Calculated properties

- amorphous phase of In-Ga-Zn-O with 1:1:4 cation stoichiometry, O atom (bonded to 1 In, 1 Ga and 1 Zn; to 1 In, 1 Ga and 2 Zn without the defect; 3.20 Å from the defect) at interstitial H (charge -1; as a hydroxyl; nearest metals Zn at 2.3 Å, Zn at 2.5 Å, Zn at 2.5 Å, Zn at 2.6 Å and Ga at 2.9 Å): HSE06 on r2SCAN geometries (remark: such values missed their lab check; a learned potential made the glass; it may ionize in a larger cell; metals trap two of the electrons, and in HSE06 such forms are almost never as stable as charge +1; includes a lasting rearrangement of the glass) C_Q(¹⁷O) 4.85 MHz
- amorphous Ga-Zn oxide (Ga:Zn = 1:1), O atom (bonded to 2 Ga and 1 Zn at 1.88 to 2.00 Å), defect-free, quenched sample 7: r²SCAN (remark: such values missed their lab check; a learned potential made the glass) C_Q(¹⁷O) 4.08 MHz, asymmetry parameter η of the electric field gradient tensor 0.83
- amorphous In-Ga oxide (In:Ga = 1:2), O atom (bonded to 1 In and 2 Ga; 3.04 Å from the defect) at an O vacancy (charge 0; the missing O was bonded to 2 In and 2 Ga; nearest metals In at 1.8 Å, Ga at 2.1 Å, Ga at 2.1 Å, In at 2.6 Å and Ga at 3.3 Å): LAK on r2SCAN geometries (remark: such values missed their lab check; a learned potential made the glass) C_Q(¹⁷O) 4.99 MHz
- amorphous In-Ga-Zn oxide (In:Ga:Zn = 5:1:6), O atom (bonded to 4 Zn at 1.88 to 2.26 Å), defect-free, quenched sample 5: HSE06 on r2SCAN geometries (remark: such values missed their lab check; a learned potential made the glass) C_Q(¹⁷O) 2.49 MHz